Calculated properties

compound	system	method	remark	ΔE_pen of the molecule through the layer, relative to the free gas-phase molecule [eV]
SiH4 adsorbed on Cl-precovered Mo(110) with 8.9 Cl atoms per nm²	periodic surface cell of 1.12 square nanometres	RPBE//rev-vdW-DF2	a rough estimate, and no saddle	1.87
adsorbed H2 on Ru(0001) with preadsorbed C2H5 at 5.9 per nm²	periodic surface cell of 1.02 square nanometres	rev-vdW-DF2	a rough estimate, and no saddle	0.26
Si2H6 on Si-terminated TaSi2(10-12) with 6.5 I atoms per nm² preadsorbed	periodic surface cell of 1.53 square nanometres	RPBE//rev-vdW-DF2	the search may have missed a lower arrangement of the layer; a rough estimate, and no saddle; the path's top lies elsewhere	2.28
Al(C2H5)3 on Al/Ni-terminated NiAl(110) with 5.3 preadsorbed C2H5 per nm²	periodic surface cell of 0.94 square nanometres	r²SCAN+rVV10//rev-vdW-DF2	a rough estimate, and no saddle	0.62